Co3 Ge1 Si2 Ti3 in P-6 | DFT (PBE) (remark: doubtful: it includes the strain energy of another functional's geometry) | formation energy per atom -0.7 eV per atom